FeAu₂RhO₄ [R3̄m], (011̄2)-oriented surface by r2SCAN+U → surface energy per unit area 1.26 J m⁻²
PoSe₃ [P2/m], (1 0 0)-oriented surface by r2SCAN+rVV10 → surface energy per unit area 0.33 J m⁻²
Ni2Cr2Ge2O9 [P-3c1], (11-23) surface by r2SCAN+U → surface energy per unit area 1.72 J m⁻²
wurtzite aluminum antimonide, (101̄3)-oriented surface by DFT (r2SCAN) → surface energy per unit area 0.69 J m⁻²
NbRuB [Pmma], (311) surface by DFT (r2SCAN) → surface energy per unit area 2.79 J m⁻²
HgGaAlGeAs4 [I-4], (103) surface by DFT (r2SCAN) → surface energy per unit area 0.67 J m⁻²
Cs₄CdPdTe₄ [Ibam], (1 3 0)-oriented surface by r2SCAN+rVV10 → surface energy per unit area 0.28 J m⁻²
Ba3TeO6 [P-1], (112) surface by DFT (r2SCAN) → surface energy per unit area 0.89 J m⁻²
MgBeMn₂Al₄Mo₃O₁₆ [P3m1], (011̄2)-oriented surface by DFT (r2SCAN) (remark: may be polar) → surface energy per unit area 1.64 J m⁻²
LiZnGe [F-43m], (210) surface, another cut by DFT-PBEsol → surface energy per unit area 0.75 J m⁻²
TaMo₃ [P4/nmm], (1 1 0)-oriented surface by DFT (r2SCAN) → surface energy per unit area 3.07 J m⁻²
Nb₃BN [R3̄], (011̄2)-oriented surface by DFT (r2SCAN) → surface energy per unit area 2.35 J m⁻²
Au₃Ge₅P₆ [I4̄3m], (1 1 1)-oriented surface by r2SCAN+rVV10 (remark: may be polar) → surface energy per unit area 0.99 J m⁻²
LaMg₃Pd₂ [P6/mmm], (112̄1)-oriented surface by DFT (r2SCAN) → surface energy per unit area 0.93 J m⁻²
WBSe₃ [P3m1], (112̄0)-oriented surface by r2SCAN+rVV10 → surface energy per unit area 1.65 J m⁻²
BeCl2 [I-43m], (110) surface by DFT (r2SCAN) → surface energy per unit area 0.22 J m⁻²
Nb₅Se₄ [I4/m], (3 1 0)-oriented surface by DFT (r2SCAN) → surface energy per unit area 0.68 J m⁻²
CaTiAu₂Sn₂ [I4̄2d], (1 1 2)-oriented surface by DFT (r2SCAN) (remark: may be polar) → surface energy per unit area 1.12 J m⁻²
HfTi2O6 [Pbcn], (311) surface by DFT (r2SCAN) → surface energy per unit area 1.20 J m⁻²
AlB2-type BaGa₂, (101̄1)-oriented surface by r2SCAN+rVV10 → surface energy per unit area 0.79 J m⁻²
cubic SrVO₃ [Pm3̄m], (1 0 0)-oriented surface by DFT (r2SCAN) → surface energy per unit area 1.26 J m⁻²
CuTaCOF₆ [P2₁3], (1 0 0)-oriented surface by r2SCAN+U+rVV10 → surface energy per unit area 0.07 J m⁻²
MnNiAs [P-62m], (10-11) surface by DFT (r2SCAN) → surface energy per unit area 1.13 J m⁻²
BaCaSi [Pnma], (2 0 1)-oriented surface by DFT (r2SCAN) → surface energy per unit area 0.65 J m⁻²